DFT results

crystal & symmetry & case & functional & remark & result \\
\hline
electron-induced heterolytic cleavage HfOCl → HfO⁺ + Cl⁻ in the gas phase & - & - & r2SCAN-D4//ωB97X-D3(BJ) & not checked against measurements & thermodynamic threshold (T = 0 K) 8.80 eV \\
clean Ru(0001) & - & reaction C5H14NSi* + H2 → SiMe3(NMe2) + H* at a full inhibitor layer of (dimethylamino)trimethylsilane (bound by SiMe3(NMe2) → SiC5H14N* + ½ H2; 1.9 per nm²), 1.57 nm² slab cell, gas phase at 10 Pa & transition-state theory on optB88-vdW//r2SCAN+rVV10 & r2SCAN+rVV10 missed its lab check on layers' densities and losses & Arrhenius activation energy for product desorption into the gas phase at 250 °C 1.05 eV; decadic logarithm of the rate constant for release of the gaseous product from the surface in s⁻¹ at 250 °C 8.4 \\
glassy In2O3 & - & O atom (neighbours In at 2.07 Å (which has 5 O), In at 2.14 Å (5 O), In at 2.18 Å (5 O), In at 2.33 Å (6 O)), quenched, defect-free, sample ID 4, 1 eV broadening applied, energy calibrant: measured ZnO peak & r2SCAN with half a core hole & not checked against measurements; a learned potential made the glass & O K-edge XANES peak height (absolute cross section, peak 1 of 2) 1.01 Mb; peak absorption cross section at the oxygen K edge (2nd peak out of 2) 1.08 Mb \\
surface reaction Sc(CH3CH(CH2)CH3)Cl2(ads) + H(ads) → ScCl2(ads) + CH3CH(CH3)CH3(ads) on Al/Sc-terminated Al3Sc(111) & - & - & harmonic transition-state theory on r2SCAN+rVV10//rev-vdW-DF2 & the same calculation in rev-vdW-DF2 missed its lab check on barriers; the saddle is only one stage's, and another may be higher; DFT didn't follow the whole path & log10 of the forward reaction rate per site in s⁻¹ at unit coverages and 200 °C 4.5; log10 of the forward reaction rate per site in s⁻¹ at unit coverages and 300 °C 6.0; log10 of the forward reaction rate per site in s⁻¹ at unit coverages and 400 °C 7.0; log₁₀(k_−1/s⁻¹), reverse step, per site with θ = 1 for each reacting adsorbate, T = 300 °C 6.4 \\
hydroxylated monoclinic ZrO2(-111), with 4.5 bridging OH per nm², after replacing 4.5 OH per nm² by Cl & - & reaction OH(surface) + 1/2 Cl2(g) → Cl(surface) + 1/2 O2(g) + 1/2 H2(g), 1.33 nm² cell & rev-vdW-DF2//r2SCAN+rVV10 & not checked against measurements & average ΔE of reaction over the coverage range from zero to the present coverage 1.25 eV \\
alpha-alumina & - & Fe_i defect, charge +3, spin 1/2, about Ci symmetry, nucleus: O with 1 Fe at 1.88 Å and 4 Al at 1.91 to 2.16 Å, 1.88 Å from the atom with the most spin, mean of 2 alike & DD-PBE0 on HSE06 geometries & - & ¹⁷O isotropic hyperfine coupling constant 0.63 MHz; anisotropic ¹⁷O hyperfine coupling constant b (A∥ = a + 2b) -4.84 MHz; ¹⁷O quadrupole coupling constant -2.88 MHz; atomic spin population (Voronoi partitioning) 0.007 electrons \\
ordered Hf0.5Zr0.5O2 & Cmmm & Pb_Hf defect, at the chemical-potential limit giving the lowest formation energy, Δμ(Pb) = -1.39 eV, Δμ(Hf) = -9.21 eV (elemental references) & r2SCAN with HSE06 band edges & the host itself is unstable; the chemical potentials are unsure; not checked against measurements & defect formation energy of the 0 charge state for E_F at the valence band edge 0.83 eV; defect formation energy of the -1 charge state for E_F at the valence band edge 3.84 eV; defect formation energy of the -2 charge state for E_F at the valence band edge 6.44 eV; formation energy with the Fermi level at midgap 0.83 eV \\
WCl2⁺ + OH + 2e⁻ channel in electron ionization of gas-phase WCl2(OH) & - & - & ωB97M-V//ωB97X-D3(BJ) & not checked against measurements & thermodynamic threshold (T = 0 K) 12.89 eV \\
gaseous LaI3 & - & name: lanthanum triiodide & ωB97X-D3(BJ) & - & ω_1 (harmonic, 6 modes in ascending order) 10 cm⁻¹; ω_2 (harmonic, 6 modes in ascending order) 33 cm⁻¹; ω_3 (harmonic, 6 modes in ascending order) 34 cm⁻¹; ω_4 (harmonic, 6 modes in ascending order) 153 cm⁻¹; ω_5 (harmonic, 6 modes in ascending order) 225 cm⁻¹; ω_6 (harmonic, 6 modes in ascending order) 225 cm⁻¹ \\
polar o-Hf0.5Zr0.5O2 with 6.25% of the cations replaced by Y and 1.56% of the O sites left vacant as compensation & - & (111) thin film, in-plane biaxial strain -1%, one Hf15Zr15Y2O63 quasirandom supercell, homogeneous ferroelectric switching along the Pbcm path in which O²⁻ penetrates the cation planes & HSE06 on r2SCAN+rVV10 geometries & - & calculated bandgap energy (at the transition state) 4.90 eV \\
amorphous InGaZnO4 (cooled at 3 K/ps) & - & Ga atom (neighbours O at 1.84, 1.85, 1.89 and 2.03 Å; nearest metal Ga at 2.73 Å; 1.61 Å from the defect) at an O vacancy (charge +1; the missing O was bonded to 1 In, 1 Ga and 1 Zn; nearest metals Ga at 1.6 Å, Zn at 1.8 Å, In at 2.0 Å, Zn at 3.4 Å and In at 3.4 Å) & HSE06 on r2SCAN geometries & a learned potential made the glass; this form is never the stable one in HSE06 & s-orbital spin population in the atom's PAW sphere 0.032 electrons; atomic p spin population (PAW sphere) 0.030 electrons; d spin density integrated over the atom's PAW sphere 0.009 electrons \\
a free-standing (110) film of 4 cation layers cut from rutile (P42/mnm) GeO2 & - & at -2% biaxial strain, bare & one-shot HSE06 on r2SCAN+rVV10 orbitals and geometries & not checked against measurements; the k-mesh can miss a band edge & average bulk-based EA of the two surfaces 5.43 eV \\
amorphous In-Ga-Zn oxide (In:Ga:Zn = 2:2:1) & - & In atom (with a share of the trapped electrons; neighbours O at 2.11, 2.21, 2.27 and 2.27 Å; nearest metal Ga at 2.58 Å; 4.55 Å from the defect) at interstitial H (charge -1; as a hydroxyl; nearest metals Zn at 2.4 Å, Ga at 2.5 Å, In at 2.5 Å, In at 3.0 Å and Ga at 3.2 Å) & LAK on r2SCAN geometries & such values missed their lab check, which had only other elements; a learned potential made the glass; it may ionize in a larger cell; metals trap two of the electrons, and in HSE06 such forms are almost never as stable as charge +1 & ¹¹⁵In quadrupolar coupling constant C_Q -342 MHz; asymmetry parameter η of the electric field gradient tensor 0.46 \\
β-Si3N4(0001) with NH2 and NH coverages of 6.0 and 6.0 nm⁻² & - & band of the antisymmetric N-H stretch of hydrogen-bonded NH2 bonded to Si (one mode per cell) at the reacting site after the step N-H* + MoCl5 → N-MoCl4* + HCl, 1.5 nm² surface cell & r2SCAN+rVV10 & such values missed their lab check in r2SCAN+rVV10; the product may have lower forms; rough for a hydrogen-bonded group & ν_anh (Morse estimate) 3396 cm⁻¹ \\
cubic BAs & F-43m & Ni on B's site, charge -1, 2 unpaired electrons, no free-carrier scattering, 1e20 defects/cm³, 300 K, relaxation-time approximation & HSE06 (partly with r2SCAN force constants) + T-matrix and Boltzmann transport & the same calculation in r2SCAN missed its lab check on dopants that give free carriers; leaves out scattering by the defect's spin or reorientation; from a small supercell, whose images affect the defect strongly; rough, as an atom is too loosely held to be harmonic & phonon frequency at 50% cumulative lattice thermal conductivity 5.6 THz; phonon mean free path (MFP) at which cumulative κ reaches 50% of the total 64 nm \\
HCl* on Al/Ni-terminated NiAl(110) & - & - & rev-vdW-DF2 & - & ΔZPE of adsorption 0.01 eV; q_Bader(ads) -0.11 e; Δφ on adsorption at 0.94 nm² per adsorbate 0.48 eV; highest harmonic wavenumber of the adsorbate 2355 cm⁻¹ \\
gallium zinc oxide (amorphous, 1 Ga per 5 Zn) & - & Ga atom (bonded to 4 O; 2.46 Å from the defect) at interstitial H (charge -1; as a hydroxyl; nearest metals Zn at 2.3 Å, Zn at 2.4 Å, Ga at 2.5 Å, Zn at 2.5 Å and Zn at 2.6 Å) & HSE06 on r2SCAN geometries & such values missed their lab check; a learned potential made the glass; it may ionize in a larger cell; metals trap two of the electrons, and in HSE06 such forms are almost never as stable as charge +1; includes a lasting rearrangement of the glass & ⁷¹Ga QCC (C_Q) 20.6 MHz \\
an isolated pair of neutral Ga and Ru atoms & - & lowest electronic state found, spin-unrestricted & scalar-relativistic r2SCAN & - & 2M_S at R = 1.3 Å 1; 2M_S at R = 1.4 Å 1; 2M_S at R = 1.5 Å 1; 2M_S at R = 1.6 Å 1; 2M_S at R = 2.2 Å 3 \\
hydrogen interstitial (H_i) in amorphous In-Zn oxide with In:Zn = 1:1 & - & charge state +1, H forms a hydroxyl on an O with one Zn (2.03 Å) and two In neighbours (2.27, 2.36 Å), nearest other O 1.83 Å from H & r²SCAN & a learned potential made the glass; this method's wavenumbers just missed their lab check & harmonic O-H stretching frequency 3343 cm⁻¹; oxygen–hydrogen bond length 0.984 Å; Q_B(H) 0.60 e \\
gaseous WCl5(OEt) & - & name: pentachloro(ethoxo)tungsten & PBE0-D3(BJ)//ωB97X-D3(BJ) & not checked against measurements; the ion is at best metastable & ionization energy (adiabatic) 9.53 eV \\
an extra Zn atom in amorphous SiOₓ with x = 1.75 & - & Fermi level at mid-gap & r²SCAN & not checked against measurements; the glass is a bond-switching model; no lower charge was tried & lowest-energy charge state 0.00 e \\
the gas-phase reaction ZnHBr → ZnBr + H & - & - & ωB97M(2)//PBE0-D3(BJ) & - & reaction enthalpy for bond cleavage at 298 K 331.1 kJ/mol \\
clean Al(111) & - & surface Al atom (bonded to 9 Al, and to Cl of the adsorbate; 0.3 Å above the adsorbate-free surface's top heavy atom) beside intact adsorbed AlMe2Cl, areal coverage of 0.91 per square nanometer & r2SCAN+rVV10 & - & lower end of the Al–Al bond-length range 2.82 Å; maximum bond distance r_max(Al–Al) 3.01 Å; Al(surface)-Cl(adsorbate) bond distance 2.43 Å \\
interstitial O near the interface of amorphous Al2O3 on amorphous InGaZnO4 & - & 0.5 Å into the amorphous InGaZnO4 from interface 1, bonded to 1 O at charge +2, bonded to 2 Ga + 1 Zn at charge -2 & HSE06 & one site in one model; a metastable level; the glass itself may hold the carrier; includes a wider rearrangement of the stack; the defect moves or rebonds away from this site; this method missed its lab check & (0/-1) charge transition level above the VBM of amorphous InGaZnO4 1.96 eV; (0/-1) charge transition level below the CBM of amorphous InGaZnO4 0.66 eV; (0/-1) charge transition level above the VBM of amorphous Al2O3 1.57 eV; (0/-1) charge transition level below the CBM of amorphous Al2O3 3.87 eV \\